DFT results

## InCd<sub>2</sub>AgS<sub>4</sub> [I-42m]
r2SCAN with spin–orbit coupling results
remark: The undoped crystal's own electrons and holes change the coefficient by 10 μV/K or more up to 10¹⁸ per cm³ at 900 K, and the second set's often at heavier doping and lower temperature too. Those values hang on the gap, and on giving electrons and holes the same relaxation time. r2SCAN usually makes a gap too narrow. HSE06 gives these bands a gap of 1.77 eV
electrical conductivity per relaxation time σ/τ of the undoped material at 600 K: 8.1e-05 ×10¹⁸ per Ω m s
electrical conductivity per relaxation time σ/τ of the undoped material at 900 K: 0.0065 ×10¹⁸ per Ω m s